DFT results

| compound | symmetry | system | functional | remark | result |
|---|---|---|---|---|---|
| InGa2Al2P5 | I-4m2 | neutral Cu interstitial, 30-atom cell | rev-vdW-DF2 | - | calculated largest energy gap near the Fermi level 1.072 eV; calculated energy gap between occupied and unoccupied states 0.000 eV |
| As3SbSe2Te4 | Cm | - | MGGAC | doubtful: the cell's symmetry or starting geometry may have kept it from a lower structure | calculated energy band gap 0.58 eV |
| LaFeAl4(001) surface | Pmma | slab thickness = 13.8 Å | HSE06 | - | WF 3.05 eV |
| NdTeCl | - | (001) film, approximately 8 Å thick | GGA-PBEsol | - | conduction band minimum below the vacuum level 5.43 eV |
| Ti3VC2N2 | P4/mmm | - | HISS | - | density of states N(E) averaged over approximately E_F ± 0.4 eV 0.332 states/eV per atom |
| Zn2BiSbO6 | R-3 | substitutional F impurity at the O site, 1 of 18 replaced | GGA-PBEsol | - | calculated largest energy gap near the Fermi level 1.382 eV; calculated energy gap between occupied and unoccupied states 0.000 eV |
| SrLaIr2Ge4(010) surface | Amm2 | slab thickness = 11.0 Å | v2-sregTM | - | density of states N(E) averaged over approximately E_F ± 0.2 eV 0.607 states/eV per atom |
| cassiterite (SnO2) | - | (101) facet, slab thickness = 10.7 Å | r²SCAN | - | γ_surf 1.74 J m-2 |